According to r2SCAN, K2NaPu3O12 (R-3m) has an effective valence band density of states (300 K) of 9.8e+19 per cm³, a spacing between the uppermost valence band and the next one of like spin of 0.16 eV and an energy spacing ΔE between the α- and β-spin valence-band tops of 0.08 eV.
According to r²SCAN+U+rVV10, Cl5FFr2V (I4mm) has a largest spin magnetic moment in an atom-centered sphere of 0.76 μB.
At the r2SCAN level, Cu6PdPt (P4/mmm) shows a bulk modulus B of 179 GPa.
According to r2SCAN, B6Nb2Zr (P6/mmm) has a spectral position of the reflectivity minimum of 420 nm and a reflectance at the dip minimum of 38 %.
According to r2SCAN, AlDy2Ni2 (Immm) has a Bader partial charge averaged over Dy sites of 1.35 e, a Bader partial charge averaged over Ni sites of -1.54 e and a Bader partial charge averaged over Al sites of 0.38 e.
At the r²SCAN shifted to the HSE06 gap+SOC level, Rb2BaPa2O7 (I4/mmm) shows a direct optical absorption onset E_onset at 1 μm⁻¹ of 5.04 eV, a theoretical onset–gap separation (E_onset − E_gap) of 0.51 eV, a direct optical absorption onset E_onset at 10 μm⁻¹ of 5.87 eV, a linear absorption coefficient (direct transitions, 589 nm) of 0.00 per μm and a limiting efficiency of a 0.5-micrometre-thick solar cell based on the direct absorption spectrum of 0.0 %.
At the r2SCAN level, Ta3W2 (I4/mmm) shows an orbital-resolved DOS at E_F for Ta 5d (eV⁻¹ per Ta atom) of 0.65 and an orbital-resolved DOS at E_F for W 5d (eV⁻¹ per W atom) of 0.85.
At the r²SCAN+U+rVV10 level, I6MnV (C2/m) shows a shortest V–I distance of 2.76 angstrom and a shortest Mn–I distance of 2.82 angstrom.
At the r²SCAN+rVV10 level, KS2Tb (R-3m) (remark: 4f levels left out) shows a theoretical E_g (direct) of 3.25 eV.
At the r²SCAN+rVV10 shifted to the HSE06 gap level, C22H24Cl4Cu2N6S2 (P-1) shows a long-wavelength refractive index of 1.75, an electronic part of the relative permittivity (ε_el) of 3.06, a n at 589 nm of 1.78, a Δn (long-wavelength limit) of 0.104, a birefringence Δn at 589 nm of 0.107 and a ν_d of 27.
At the r²SCAN+rVV10 level, C10H14B2Cl4CuN2O4 (P-1) shows a m(Cu) of 0.59 μB.
According to r²SCAN+rVV10, the 193Ir nuclear gamma resonance (NGR) spectrum of Ba2IrNZn (P4/mmm) has an Ir Mössbauer shift δ (w.r.t. Ir metal) of 1.67 mm/s.
According to r2SCAN, GaInMg2Zn (P2_1/m) has a 46 component of the elastic stiffness tensor in Voigt notation of 8.8 GPa.
According to r2SCAN, CaRu4B4 (P42/nmc) has an orbital-resolved DOS at E_F for Ca 3d (eV⁻¹ per Ca atom) of 0.31, an orbital-resolved DOS at E_F for Ru 4d (eV⁻¹ per Ru atom) of 1.40 and an orbital-resolved DOS at E_F for B 2p (eV⁻¹ per B atom) of 0.18.
According to r2SCAN, GeSbZr (P4/nmm) has an atomic volume of 21.2 A^3/atom.
According to r²SCAN+U+rVV10, CeMnInCl6 (P-31c) has a spacing between the uppermost valence band and the next one of like spin of 0.00 eV and an energy spacing ΔE between the α- and β-spin valence-band tops of 1.01 eV.
According to r2SCAN, CuGaLaZn2 (Imm2) has a density of states at the Fermi level of 0.61 per eV per atom.
According to r²SCAN+U+rVV10, CaCl5CsMn (C2/c) has a zz component of the Cs electric-field-gradient tensor in its principal axis system of 7.30 ×10²¹ V/m², an EFG asymmetry (Cs) of 0.05, a magnitude of the Cs quadrupole coupling constant of 0.605 MHz, a highest-frequency Cs NQR line of 0.130 MHz, a zz component of the Ca electric-field-gradient tensor in its principal axis system of -3.07 ×10²¹ V/m² and an EFG asymmetry (Ca) of 0.37.
According to r2SCAN, LaRh3Si2 (P6/mmm) has a modulus of rigidity (G) of 99.7 GPa, a Young's modulus of 252 GPa, a Poisson's ratio of 0.26, a calculated density of 8.40 g/cc, a B of 178 GPa and a universal anisotropic index of 0.07.
According to r²SCAN+rVV10, NaRbTe5 (Cm) has an E(VB) − E(VB−1) of 1.05 eV.
According to r2SCAN, Ca2Fe2O5 (Pbam) has a ⟨μ_spin(Fe)⟩ including induced moments of 4.6 μB.
At the r2SCAN level, AlAu3V12 (Pmmm) shows a density of states at the Fermi level of 1.00 per eV per atom.
At the r²SCAN+U level, NbO6PbU (P-31c) shows an atomic volume of 15.7 A^3/atom.
According to r2SCAN, SrCuInS3 (P21/m) has a hole effective mass along b of 0.48 m_0 and a hole eff. mass (2° from a) of 31 m_0.